Calculated properties

* GdBi3O6 [Pnna]: r2SCAN+rVV10 cell volume per atom 17 Å3/atom
* AgCuPO4 [P-1]: r2SCAN+rVV10 calculated density 5.12 g/cm^3, cohesive energy (E_coh) 4.67 eV atom⁻¹
* Ge2WO5 [P21]: DFT-r2SCAN formation energy -1.8 eV atom⁻¹
* Mn5SiB2 [I4/mcm]: DFT-r2SCAN γ at τ_max 22 %, (001)[100] ideal shear strength 26.0 GPa